| crystal | symmetry | case | method | energy relative to the unstrained cell [meV/atom] | mean in-plane stress, positive in tension [GPa] |
|---|---|---|---|---|---|
| MnCoTe2S2 | Pm | +2.4% biaxial strain in the (001) plane | PET-OMat-S (machine-learned potential) | 13.28 | 4.488 |
| WAl<sub>4</sub> | Cm, #8 | ε<sub>biax</sub> = -0.5% in the (010) plane | DFT-PBE | 0.697 | -1.327 |